First-principles data

r2SCAN gives Sc<sub>3</sub>Te<sub>4</sub> [I-43d] a formation energy of -1.21 eV/atom.